Computed values

Crystal	Case	Theory	Remark	Result
clean TiN(100)	MoOCl4 adsorbed on a full inhibitor layer of pyridine (bound by pyridine → C5H4N* + ½ H2; 4.5 per nm²), 1.78 nm² cell	r2SCAN+rVV10	the adsorbed precursor is ionized, so this holds only at about one per cell	smallest separation between an Cl atom of the molecule and an H atom of an inhibitor 2.60 Å; vertical position of the precursor's Mo atom relative to the topmost non-hydrogen atom of the unperturbed layer, positive above 2.1 Å; net molecular charge in the adsorbed state (Bader partitioning) -0.91 e
W(110) (clean surface)	MoCl5 adsorbed on a full inhibitor layer of butylamine (bound by BuNH2 → C4H10N* + ½ H2; 6.1 per nm²), less one molecule per cell,, 1.48 nm² cell	r2SCAN+rVV10	it binds more strongly between the inhibitors; the adsorbed precursor is ionized, so this holds only at about one per cell	smallest separation between an Cl atom of the molecule and an H atom of an inhibitor 2.71 Å; vertical position of the precursor's Mo atom relative to the topmost non-hydrogen atom of the unperturbed layer, positive above 1.8 Å; net molecular charge in the adsorbed state (Bader partitioning) -0.74 e
clean (001) surface of C54-TiSi2	MoCl5 adsorbed on a full inhibitor layer of aniline (bound by aniline → C6H6N* + H*; 4.5 per nm²), 1.57 nm² cell	r2SCAN+rVV10	the adsorbed precursor is ionized, so this holds only at about one per cell; the slab has a lower form	smallest separation between an Cl atom of the molecule and an H atom of an inhibitor 2.69 Å; vertical position of the precursor's Mo atom relative to the topmost non-hydrogen atom of the unperturbed layer, positive above 3.4 Å; net molecular charge in the adsorbed state (Bader partitioning) -0.57 e
Mo(110) (clean surface)	MoCl5 adsorbed on a full inhibitor layer of HCOOH (bound by HCOOH → CHO2* + ½ H2; 7.2 per nm²), 1.54 nm² cell	r2SCAN+rVV10	the adsorbed precursor is ionized, so this holds only at about one per cell	smallest separation between an Cl atom of the molecule and an H atom of an inhibitor 2.62 Å; vertical position of the precursor's Mo atom relative to the topmost non-hydrogen atom of the unperturbed layer, positive above 3.3 Å; net molecular charge in the adsorbed state (Bader partitioning) -0.79 e
Ru(0001) (clean surface)	TiCl4 adsorbed on a full inhibitor layer of acetic acid (bound by AcOH → C2H3O2* + ½ H2; 7.6 per nm²), less one molecule per cell,, 1.57 nm² cell	r2SCAN+rVV10	-	smallest separation between an Cl atom of the molecule and an H atom of an inhibitor 2.93 Å; vertical position of the precursor's Ti atom relative to the topmost non-hydrogen atom of the unperturbed layer, positive above 3.7 Å; net molecular charge in the adsorbed state (Bader partitioning) -0.40 e
amorphous SiO2 with 4.1 OH per nm²	MoCl5 adsorbed on a full inhibitor layer of phenylphosphonic acid (bound by PhPO3H2 + OH* → PC6H6O3* + H2O; 3.4 per nm²), 1.45 nm² cell	r2SCAN+rVV10	one patch of a glass that a learned potential made; the slab has a lower form	smallest separation between an Cl atom of the molecule and an H atom of an inhibitor 2.69 Å; vertical position of the precursor's Mo atom relative to the topmost non-hydrogen atom of the unperturbed layer, positive above 0.9 Å; net molecular charge in the adsorbed state (Bader partitioning) -0.04 e
Cu(111) (clean surface)	Si2Cl6 adsorbed on a full inhibitor layer of butanethiol (bound by BuSH → C4H9S* + ½ H2; 6.1 per nm²), 1.48 nm² cell	r2SCAN+rVV10	-	smallest separation between an Cl atom of the molecule and an H atom of an inhibitor 2.89 Å; vertical position of the precursor's Si atom relative to the topmost non-hydrogen atom of the unperturbed layer, positive above 3.9 Å; net molecular charge in the adsorbed state (Bader partitioning) 0.00 e
β-Si3N4(0001) with 6.0 OH/nm² and 6.0 NH/nm²	MoCl5 adsorbed on a full inhibitor layer of (dimethylamino)trimethylsilane (bound by SiMe3(NMe2) + H* → SiC3H9* + C2H7N; 2.0 per nm²), 1.50 nm² cell	r2SCAN+rVV10	the slab has a lower form	smallest separation between an Cl atom of the molecule and an H atom of an inhibitor 2.80 Å; vertical position of the precursor's Mo atom relative to the topmost non-hydrogen atom of the unperturbed layer, positive above 2.3 Å; net molecular charge in the adsorbed state (Bader partitioning) -0.07 e
H-terminated Si(100)-(2×1), one H per surface dimer atom	MoCl5 adsorbed on a full inhibitor layer of butylphosphonic acid (bound by BuPO3H2 + H* → PC4H10O3* + H2; 5.1 per nm²), 1.18 nm² cell	r2SCAN+rVV10	-	smallest separation between an Cl atom of the molecule and an H atom of an inhibitor 2.74 Å; vertical position of the precursor's Mo atom relative to the topmost non-hydrogen atom of the unperturbed layer, positive above 2.2 Å
Pt(111) (clean surface)	MoCl5 adsorbed on a full inhibitor layer of trimethoxy(propyl)silane (bound by Si(nPr)(OMe)3 → SiC6H15O3* + ½ H2; 1.8 per nm²), 1.67 nm² cell	r2SCAN+rVV10	it binds more strongly between the inhibitors; the adsorbed precursor is ionized, so this holds only at about one per cell	smallest separation between an Cl atom of the molecule and an H atom of an inhibitor 2.72 Å; vertical position of the precursor's Mo atom relative to the topmost non-hydrogen atom of the unperturbed layer, positive above 1.2 Å; net molecular charge in the adsorbed state (Bader partitioning) -0.74 e
amorphous Al2O3 film surface with an areal OH density of 7.2/nm²	MoCl5 adsorbed on a full inhibitor layer of phenol (bound by phenol + OH* → C6H5O* + H2O; 3.6 per nm²), 1.11 nm² cell	r2SCAN+rVV10	one patch of a glass that a learned potential made; the slab has a lower form	smallest separation between an Cl atom of the molecule and an H atom of an inhibitor 2.86 Å; vertical position of the precursor's Mo atom relative to the topmost non-hydrogen atom of the unperturbed layer, positive above 1.3 Å; net molecular charge in the adsorbed state (Bader partitioning) -0.17 e